At the optB86b-vdW on r²SCAN geometries level, Ag incorporated on the Al sublattice (Ag_Al) in Mo3Al (space group Pm-3n, #223) (chemical potentials bounded by the elemental phases or spontaneous vacancy formation, competing compounds not considered) (remark: not checked against measurements) shows a defect formation energy of dissolved Ag, Mo-rich chemical potentials, bulk Ag reference of 1.44 eV and a defect formation energy of dissolved Ag, Al-rich chemical potentials, bulk Ag reference of 2.35 eV.